ordered WGe0.2Si1.8 (space group I4mm), Nb atom occupying a W lattice site (site 1 of 5), 20% Nb | DFT (PBEsol) | D(E) averaged from about 0.4 eV below to about 0.4 eV above E_F: 0.194 states/eV per atom
ordered Hf0.25Zr0.75Bi (space group Pmmn), Mg atom occupying a Bi lattice site (site 1 of 3), 1 in 16 | hybrid DFT (HSE06) | D(E) averaged from about 0.4 eV below to about 0.4 eV above E_F: 0.467 states/eV per atom
Zr3Ir (space group C2), Cu atom occupying an Ir lattice site, 1 in 8 | vdW-DF3-opt2 | D(E) averaged from about 0.4 eV below to about 0.4 eV above E_F: 1.176 states/eV per atom
La8AsSe4S3 (space group R-3m), neutral vacant La site (next to 1 As, 2 S and 3 Se), 32-atom cell | v2-sregTM | D(E) averaged from about 0.4 eV below to about 0.4 eV above E_F: 0.476 states/eV per atom
NiAg7 (space group Fm-3m), Cu atom occupying an Ag lattice site (next to 12 Ag), 1 in 28 | hybrid DFT (HSE06) (remark: doubtful) | D(E) averaged from about 0.4 eV below to about 0.4 eV above E_F: 0.247 states/eV per atom
AgP2VS6 (space group P2/c) | optB88-vdW (remark: not the ground state) | D(E) averaged from about 0.4 eV below to about 0.4 eV above E_F: 0.269 states/eV per atom | spin polarization near E_F: 67.84 % | largest single-site spin moment (m_max): 1.838 Bohr magnetons
Y2Pt2In3 (space group C2/m), neutral vacant Y site, 28-atom cell | MVS | D(E) averaged from about 0.4 eV below to about 0.4 eV above E_F: 0.556 states/eV per atom
Mg3IrZn8 (space group Cm), neutral vacant Zn site (site 3 of 4), 36-atom cell | DFT (PBEsol) (remark: doubtful: a label or description may not fit the structure that was computed) | D(E) averaged from about 0.4 eV below to about 0.4 eV above E_F: 0.251 states/eV per atom